With DFT (PBEsol), we obtain for a (11-20) film of HfSiC2 (approximately 10 Å thick, indexed in the unit cell of the ordered structure) a conduction band minimum below the vacuum level of 3.0 eV.
Calculations on a sheet of BN with DFT (r2SCAN) yield a conduction band minimum below the vacuum level of 0.8 eV.
Calculations on the (001) surface of pyrite-type PtP2 (Pa-3) (5.7 Å film) with DFT-LDA yield a conduction band minimum below the vacuum level of 5.2 eV.
With DFT-LDA, we obtain for a (0001)-oriented surface of phenacite-type germanium nitride (6.2 Å thick) a conduction band minimum below the vacuum level of 5.2 eV.
Calculations on a (010)-oriented surface of Al2PAs (Cm) (9.9 Å thick) with HSE06+D4 yield a conduction band minimum below the vacuum level of 4.4 eV.
With DFT (PBE), we obtain for a (11-20)-oriented surface of Cs2PtC2 (P-3m1) (11.2 Å thick) a conduction band minimum below the vacuum level of 1.2 eV.
With HSE06@PBE, we obtain for a (010) film of HfSnO4 (thickness ≈ 7 Å, indexed as {100} in the underlying tetragonal cell, Se substituted for the outermost O) a conduction band minimum below the vacuum level of 4.9 eV.
Calculations on the (110) surface of zinc-blende SiGe (F-43m) (5.9 Å film, hydrogen-capped) with AM05 yield a conduction band minimum below the vacuum level of 3.0 eV.
With DFT (PBEsol), we obtain for a (100) film of gallium(III) oxide (Ga2O3) (thickness t ≈ 12 Å) a conduction band minimum below the vacuum level of 4.9 eV.
With DFT (PBE), we obtain for the (10-10) surface of wurtzite CdTe (P63mc) (4.0 Å film) a conduction band minimum below the vacuum level of 3.7 eV. In experiments on CdTe (cubic, F-43m), the electron affinity is 4.28 eV.
Calculations on a (11-20)-oriented surface of Mg3ZnS4 (P-6m2) (10.6 Å thick) with PBE+D3(BJ) yield a conduction band minimum below the vacuum level of 3.6 eV.
Calculations on a (001) film of rubidium borohydride (RbBH4) (approximately 10 Å thick, indexed in the unit cell of the ordered structure) with hybrid DFT (HSE06) yield a conduction band minimum below the vacuum level of 0.7 eV.
With revTPSS, we obtain for a (001)-oriented surface of Ruddlesden-Popper barium orthostannate (19.8 Å thick) a conduction band minimum below the vacuum level of 0.9 eV.
With rVV10, we obtain for a sheet of Sc2Se2Te (R-3m) (3-layer-thick film) a conduction band minimum below the vacuum level of 4.8 eV.
With revTPSS, we obtain for the (001) surface of cubic CsO4Cl (F-43m) (16.2 Å film) a conduction band minimum below the vacuum level of 1.1 eV.
With DFT (PBE), we obtain for a (100)-oriented surface of Y2ScInN4 (I4/mmm) (11.9 Å thick) a conduction band minimum below the vacuum level of 3.1 eV.